| Crystal | Symmetry | System | Method | Remark | Result |
|---|---|---|---|---|---|
| an O vacancy with added H near the interface of SiO2 on Si0.75Ge0.25(001) strained to Si | - | 1.8 Å into the amorphous SiO2 from interface 1 | TASK | one site in one model; its depth differs with its charge; the same calculation in HSE06 missed its lab check | transition level above valence band of Si0.75Ge0.25 (+1/0) 0.21 eV; transition level above valence band of Si0.75Ge0.25 (0/-1) 0.63 eV |
| Ni-site W in amorphous Ni55W45 | - | averaged over sites | PBEsol on r2SCAN geometries | not checked against measurements; a learned potential made the glass | substitution energy (against bulk W and bulk Ni) 0.71 eV |
| the reaction SiH3Cl* → SiH3* + Cl* on Si-terminated NbSi2(10-12) precovered with 6.5 Br per nm² | - | 1.53 nm² cell | harmonic transition-state theory on rev-vdW-DF2 | this method missed its lab check on clean surfaces' barriers; the surface itself rearranges; only an estimate, as no saddle converged | log10 of the forward rate constant in s⁻¹ (200 °C) 1.2; log10 of the forward rate constant in s⁻¹ (300 °C) 2.8; log10 of the forward rate constant in s⁻¹ (400 °C) 3.9; log10 of the backward rate constant in s⁻¹ (300 °C, per site at unit coverages) 4.8; log10 of the reaction probability per collision from the gas (300 °C, if the layer doesn't block it) -10.3 |
| GaN | - | interstitial N next to a Ge-for-Ga substitution, net magnetization 2 μB (q = +2), 1 μB (q = +1) | HISS | the pair isn't bound at some charges | mass-weighted displacement ΔQ between the charge states (+2/+1) 1.59 amu^½ Å; largest displacement of an atom between the charge states (+2/+1) 0.10 Å |
| a Ga dangling bond (backed by three N) near the interface of SiO2 on the polar faces of Al0.25Ga0.75N | - | 0.6 Å into the Al0.25Ga0.75N from interface 1, the metal face, (0001), of Al0.25Ga0.75N against SiO2, total charge 0, reaction: among the atoms of Ga• + HF, a step that breaks F-H and forms Al-F and O-H | LC-ωPBE | one path at one site in one model; an end point may not be fully relaxed; the path dips below its end; not checked against measurements | energy of the final state relative to the neutral dangling bond alone and HF in the gas -1.61 eV |
| cubic ZrC | Fm-3m | Cd at an interstitial site | RPBE on r2SCAN geometries | not checked against measurements; it pushes an atom of C off its site | solution energy (against bulk Cd) 7.74 eV |
| indium zinc oxide (amorphous, 1 In per 2 Zn) | - | Zn atom (bonded to 4 O; 3.91 Å from the defect) at interstitial H (charge -1; as H on metal; nearest metals Zn at 1.9 Å, In at 1.9 Å, Zn at 1.9 Å, Zn at 3.2 Å and Zn at 3.2 Å) | LAK on r2SCAN geometries | such values missed their lab check; a learned potential made the glass; usually not the lowest form at this charge; includes a lasting rearrangement of the glass | quadrupole coupling C_Q of ⁶⁷Zn 24.4 MHz |
| indium zinc oxide (amorphous, 2 In per 1 Zn) | - | In atom (with a share of the trapped electrons; neighbours O at 2.13, 2.18, 2.20 and 2.23 Å; nearest metal In at 2.85 Å; 1.86 Å from the defect) at an O vacancy holding one H (charge -1; as H on metal; the missing O was bonded to 3 In; nearest metals In at 1.9 Å, In at 2.0 Å, In at 2.7 Å, Zn at 3.0 Å and Zn at 3.1 Å) | r2SCAN ΔSCF | not checked against measurements; a learned potential made the glass; it may ionize in a larger cell; metals trap two of the electrons, and in HSE06 such forms are almost never as stable as charge +1; without the cell's charged background, about 0.2 eV higher per unit of positive charge | core-level In 3d binding-energy shift (relative to its element's mean in the defect-free film) -0.43 eV |